DFT (PBEsol) run on ZrVGe (space group I4/mmm), (001) surface, 14.4 Å film finished: WF = 3.08 eV
DFT (r2SCAN) run on MoYN3 (space group C2/c), vanadium incorporated on the Mo sublattice, 1 in 8 finished: total magnetic moment per cell = 1 Bohr magnetons, largest on-site spin moment = 0.503 Bohr magnetons
r2SCAN+D3(BJ)-ATM run on LuY2La3O9 (space group P3m1), N(O) center (next to 2 La, 1 Lu and 1 Y), 11.1% N finished: total magnetic moment per cell = 1 Bohr magnetons, largest on-site spin moment = 0.755 Bohr magnetons
MS1 run on CsO3Br (space group R3m), (11-20) surface plane, 12.9 Å film finished: ionization energy = 6.57 eV
DFT (PBEsol) run on InBN2 (space group I-42d), (110) surface plane, 4.8 Å film finished: EA = 4.35 eV
PET-OMat-S (machine-learned potential) run on Zn2RuY (space group I4/mmm), (100) surface plane, 4.0 Å film finished: E_surf = 0.88 J/m^2
AM05 run on PtNi2Cu3Al6 (space group Fmm2), Au substituting for Cu (next to 8 Al, 4 Cu and 2 Ni), 1 in 6 finished: density of electronic states g(E) within roughly 0.4 eV on either side of the Fermi level = 0.245 states/eV per atom
DFT (PBEsol) run on AlZnY2 (space group Amm2), Sn(Zn) center, 1 in 6 finished: ΔE_sub = -1.01 eV